Simulation summary

Co8Ge (I4/mmm), neutral Ge-on-Co antisite (next to 11 Co and 1 Ge), 27-atom cell, Co-rich by r²SCAN -> formation energy E$_f$ 0.70 eV